Computed values

We ran LDA on a nanosheet of ordered Sb2Se1.5S1.5 (remark: doubtful) and found that its conduction band minimum below the vacuum level is 4.63 eV.
We ran optB88-vdW on a neutral Co-on-Au antisite defect in AuCoZr4 [I422] (supercell of 24 atoms) and found that its density of states within about 0.4 eV of the Fermi energy is 1.321 states/eV per atom.
When the (110) surface of CsCl-type LiAg [Pm-3m] (6.7 Å film) is calculated with rSCAN, the calculated band gap E_g is 0.00 eV.
When NiCoHf3Si3 [Cmc21] is calculated with r2SCAN+rVV10, the volume is 14.9 Å³/atom.